amorphous HfO₂/amorphous InGaZnO₄ heterostructure, added Hf atom (bonded to 6 O at 1.95 to 2.24 Å; 2.9 Å into the amorphous InGaZnO4 from the interface) at Hf on Ga's site with added H (charge +2; 2.3 Å into the amorphous InGaZnO4 from the interface) in a stack
functional: PBEsol ΔSCF on HSE06 geometries
remark: atoms' shifts narrowly missed their lab check; one small model of the interface; includes a wider rearrangement of the stack; the band offset between the layers probably has the wrong sign
offset of the Hf 4f binding energy, referenced to the amorphous InGaZnO₄ VBM, from the vacuum-referenced value for HfF₄ vapor: -10.28 eV

HfO₂/SiO₂ dielectric stack on the (001) surface of Si₀.₇₅Ge₀.₂₅ constrained in plane to the Si lattice constant, mean line of the regular Hf atoms inside the amorphous HfO2 in a stack
functional: PBEsol ΔSCF on HSE06 geometries
remark: one small model of the interface; the alloy is an ordered stand-in
EB(Hf 4f, solid, from Si₀.₇₅Ge₀.₂₅ VBM) − EB(Hf 4f, HfF₄ gas, from E_vac): -7.68 eV

HfO₂ (amorphous) between the (111) faces of two platinum electrodes, Hf atom (bonded to 5 O at 2.03 to 2.12 Å and 2 Pt at 2.95 to 3.15 Å; 4.2 Å from the defect's centre; 2.7 Å into the amorphous HfO2 from the electrode's outer plane) at H on O's site (1.9 Å into the amorphous HfO2 from the electrode's outer plane) in a stack
functional: r²SCAN ΔSCF
remark: atoms' shifts narrowly missed their lab check; one small model of the interface; the stack has a lower, rebuilt form; includes a wider rearrangement of the stack; atoms move off their sites; the oxide's binding energies are probably too high
ΔEB(Hf 4f) relative to HfF₄ vapor (solid referred to the Fermi level, vapor to the vacuum level): -9.64 eV

Ti₃AlC(001)–amorphous HfO₂–Ti₃AlC(001) junction, Hf atom (bonded to 1 N at 2.04 Å and 5 O at 2.06 to 2.39 Å; bonded to the added N; 2.8 Å into the amorphous HfO2 from the electrode's outer plane) at N on O's site (1.6 Å into the amorphous HfO2 from the electrode's outer plane) in a stack
functional: r²SCAN ΔSCF
remark: atoms' shifts narrowly missed their lab check; one small model of the interface; the stack's own moments are left out; the oxide's binding energies are probably too high
ΔEB(Hf 4f) relative to HfF₄ vapor (solid referred to the Fermi level, vapor to the vacuum level): -8.67 eV